Computed values

Crystal  Space group  System  Theory  Remark  Result
TaZr2N3  Immm  -  DFT (LDA)  -  DOS near EF (about ±0.2 eV) 0.353 states/eV per atom
Zn2Hf  P6/mmm  -  DFT (r2SCAN)  -  DOS near EF (about ±0.2 eV) 0.556 states/eV per atom; mean Fermi velocity ⟨vF⟩ 5.106 10⁵ m/s; free-carrier plasma energy averaged over all directions 4.845 eV; bare in-plane plasma frequency ωp,ab 4.686 eV; unscreened plasma frequency along c 5.150 eV; ρ0λ averaged over transport directions 11.24 10⁻¹⁶ Ω m²
rhombohedral LaFeO3  R-3c  -3% uniaxial strain along [0001]  r²SCAN+rVV10  doubtful: the average over energy may be far from the value at the Fermi level itself, and can even change the other way  DOS near EF (about ±0.2 eV) 0.269 states/eV per atom
CuCdMg  P4/nmm  -  SCAN+rVV10  -  DOS near EF (about ±0.2 eV) 0.239 states/eV per atom
rocksalt InAs  -  -  HISS  -  DOS near EF (about ±0.2 eV) 0.458 states/eV per atom; mean Fermi velocity ⟨vF⟩ 8.991 10⁵ m/s
Ca3Mg3Zn2  P-62m  -  N12-SX  -  DOS near EF (about ±0.2 eV) 0.506 states/eV per atom
In2Sc4CN  P-3m1  -  DFT (PBEsol)  -  DOS near EF (about ±0.2 eV) 0.542 states/eV per atom; shear modulus (VRH average) 65.04 GPa; VRH-averaged elastic modulus E 160.1 GPa; elastic modulus C11 199.6 GPa; elastic modulus C12 63.34 GPa; elastic modulus C13 42.95 GPa
Ga3Pd2Ca  P6/mmm  -  hybrid DFT (HSE06)  -  DOS near EF (about ±0.2 eV) 0.384 states/eV per atom
Au5SiP  P4/mmm  -  DFT (LDA)  -  DOS near EF (about ±0.2 eV) 0.291 states/eV per atom
WVNb  P-3m1  +5.4% shear strain between [0001] and [1-100]  hybrid DFT (HSE06)  -  DOS near EF (about ±0.2 eV) 0.806 states/eV per atom; energy relative to the unstrained structure 6.014 meV per atom; shear stress τ 3.177 GPa
IrPdGeSi  P4mm  -  DFT (PBEsol)  -  DOS near EF (about ±0.2 eV) 0.458 states/eV per atom; mean Fermi velocity ⟨vF⟩ 5.122 10⁵ m/s; free-carrier plasma energy averaged over all directions 5.068 eV; bare in-plane plasma frequency ωp,ab 5.275 eV; unscreened plasma frequency along c 4.627 eV; ρ0λ averaged over transport directions 11.70 10⁻¹⁶ Ω m²
CoFe2Ge  P4/mmm  +1% biaxial strain in the (100) plane  DFT (PBEsol)  -  DOS near EF (about ±0.2 eV) 0.853 states/eV per atom; mean Fermi velocity ⟨vF⟩ 1.906 10⁵ m/s; spin polarization P close to the Fermi level -58.21 %; largest atomic spin magnetic moment 2.310 Bohr magnetons; energy relative to the unstrained structure 0.529 meV per atom; direction-averaged in-plane stress σip (positive for tension) 0.808 GPa
Al2Nb2Ti  P4/mbm  -  DFT (r2SCAN)  -  DOS near EF (about ±0.2 eV) 0.731 states/eV per atom
ZrHf2SeTe5  P3m1  at 6 GPa  HSE06+D3(BJ)  -  DOS near EF (about ±0.2 eV) 0.220 states/eV per atom
Al3Fe2Ca  P4/mmm  on the lattice of CaRu2Al3  r²SCAN+rVV10  -  DOS near EF (about ±0.2 eV) 0.520 states/eV per atom; spin polarization P close to the Fermi level -32.04 %; largest atomic spin magnetic moment 2.386 Bohr magnetons
AlLa2Si  Pmc21  -  DFT (r2SCAN)  -  DOS near EF (about ±0.2 eV) 0.920 states/eV per atom